HISS predicts that a neutral O vacancy (site 4 of 4) in O2I in P21/c (24-atom cell) has a theoretical largest eigenvalue gap in the neighborhood of the Fermi level of 3.009 eV and a theoretical electronic gap between occupied and empty levels of 3.009 eV.

DFT-HSE06 gives a silicon atom occupying an aluminum lattice site (Si$_\text{Al}$) in SrBi$_2$Al$_2$O$_7$ in R32 (1 in 8) a theoretical largest eigenvalue gap in the neighborhood of the Fermi level of 3.759 eV and a largest single-site spin moment (m$_{max}$) of 0.108 μ_B.

PBEsol+DMFT predicts that Fe$_8$Ni$_2$InGa$_3$ in Pm has a maximum PM-phase persistent d-shell moment of 2.061 μ_B and a max. d-shell μ$_{inst}$ of 2.460 μ_B.

DFT-HSE06 predicts that Cd2P3I in C2/c has a minimum interatomic distance of 2.188 angstrom.

DFT-HSE06 predicts that a tellurium atom occupying a sulfur lattice site (Te$_\text{S}$) in MgCu$_2$SiSSe$_3$ in Cm (1 in 4) has a theoretical largest eigenvalue gap in the neighborhood of the Fermi level of 1.928 eV and a theoretical electronic gap between occupied and empty levels of 1.928 eV.

DFT-r2SCAN gives Lu3Te2SeH3 in R32 a density of 9.086 g/cm^3, an average nearest-neighbor distance of 2.450 angstrom, an a of 6.702 angstrom, a length of lattice vector c of 12.15 angstrom, an average distance from Te to its 12 nearest neighbors of 3.021 angstrom and an average distance from Se to its 12 nearest neighbors of 3.005 angstrom.

DFT-HSE06 predicts that a (110) film of TiAg2Al (about 8 Å thick, with Nb for the outermost Ti) has a near-Fermi-level density of states (DOS, window half-width ≈ 0.2 eV) of 0.590 states/eV per atom.

r2SCAN+rVV10 predicts that a zinc atom occupying a tin lattice site (Zn$_\text{Sn}$) in L12 Pt$_3$Sn in Pm$\bar{3}$m (25% Zn) has a near-Fermi-level density of states (DOS, window half-width ≈ 0.4 eV) of 0.477 states/eV per atom.